Computed values

Q: What does r2SCAN meta-GGA give for Mg3Zn5O8 (Pm)?
A: The average electron effective mass is 0.27 m₀.

Q: What does HISS give for In4P3As (P3m1)?
A: The average electron effective mass is 0.08 m₀.

Q: What does rVV10 give for ordered Sn₁.₅Ge₁.₅Cl₈ (P1) (remark: doubtful)?
A: The average electron effective mass is 3.53 m₀.

Q: What does r2SCAN+rVV10 give for TlAuBr₄ (C2/m)?
A: The average electron effective mass is 0.64 m₀.

Q: What does HSE06 hybrid DFT give for ZrMgNa₂Se₄ (P2/m)?
A: The average electron effective mass is 0.50 m₀.

Task: estimate the rVV10 result for an isolated sheet of MoCu₂Se₄ (I-42m) (2 layers).
Answer: average electron effective mass 0.91 m₀

Task: estimate the TASK result for Rb₃AsS₄ (I-43m).
Answer: average electron effective mass 1.23 m₀

Q: What does GGA-PBEsol give for ordered In₀.₂₅Al₀.₇₅As₀.₇₅Sb₀.₂₅ (R3m)?
A: The average electron effective mass is 0.06 m₀.

Task: estimate the HSE06 hybrid DFT result for GaPtZrLi (F-43m).
Answer: average electron effective mass 1.48 m₀

Q: What does HSE06 hybrid DFT give for CoCs₂SeSF (P3m1) (remark: doubtful: a label or description may not fit the structure that was computed)?
A: The average electron effective mass is 0.75 m₀.

Task: estimate the HISS result for ZrS2Br2 (P-1) (remark: doubtful).
Answer: average electron effective mass 2.60 m₀

Task: estimate the SCAN+rVV10 result for ScAl3Te6 (R3).
Answer: average electron effective mass 0.36 m₀

Task: estimate the DFT-LDA result for MgZrIrAl (F-43m).
Answer: average electron effective mass 1.16 m₀

Task: estimate the DFT-LDA result for chalcopyrite BeGeN₂.
Answer: average electron effective mass 0.36 m₀

Task: estimate the PBEsol+D3(BJ) result for PbSbO2I (P21/m) (remark: doubtful).
Answer: average electron effective mass 0.62 m₀

Task: estimate the r2SCAN meta-GGA result for Ga₂Ge₂O₇ (C2/c).
Answer: average electron effective mass 0.31 m₀

Q: What does MS0 give for an isolated sheet of GeI₂ (P6₃mc) (2 layers)?
A: The average electron effective mass is 0.24 m₀.

Q: What does HISS give for LaPbSbO6 (P312)?
A: The average electron effective mass is 0.50 m₀.

Task: estimate the r2SCAN meta-GGA result for ordered K₀.₂₅Na₀.₇₅CuS (C2/m).
Answer: average electron effective mass 0.17 m₀

Task: estimate the GGA-PBEsol result for SnAu₂SrS₄ (I222).
Answer: average electron effective mass 0.41 m₀

Task: estimate the r2SCAN meta-GGA result for an isolated sheet of InScTe₃ (Cmc2₁) (2 layers).
Answer: average electron effective mass 0.32 m₀

Task: estimate the HSE06+D3(BJ) result for ordered W₀.₄Mo₀.₆S₁.₂Se₀.₈ (Cm) (remark: doubtful).
Answer: average electron effective mass 0.65 m₀

Task: estimate the r2SCAN meta-GGA result for Be8Se7O (P3m1).
Answer: average electron effective mass 0.39 m₀

Task: estimate the r2SCAN+D4 result for a sheet of BiSbSeTe2 (R-3m) (1 layer).
Answer: average electron effective mass 0.11 m₀

Q: What does GGA-PBEsol give for AuCs₅O₂Te (P4/mmm) (remark: doubtful)?
A: The average electron effective mass is 0.56 m₀.

Task: estimate the PBEsol+D3(BJ) result for ordered Ga₀.₂Al₀.₈P₀.₈As₀.₂ (Imm2) (remark: doubtful).
Answer: average electron effective mass 0.32 m₀

Task: estimate the WC result for ordered PbCd₃Se₂Te₀.₅S₁.₅ (Fmm2).
Answer: average electron effective mass 0.22 m₀

Q: What does SCAN give for SnPb₃MgS₅ (R3m)?
A: The average electron effective mass is 0.28 m₀.

Task: estimate the OFR2 result for IrGeSe (P2₁).
Answer: average electron effective mass 1.19 m₀

Q: What does r2SCAN meta-GGA give for Ba4Si2Te5S3 (P1)?
A: The average electron effective mass is 0.66 m₀.

Task: estimate the WC result for GaInAg₂GeO₆ (C2).
Answer: average electron effective mass 0.38 m₀

Task: estimate the HSE06+D3(BJ) result for Ag₂TeCl₆ (R-3) (remark: doubtful).
Answer: average electron effective mass 1.40 m₀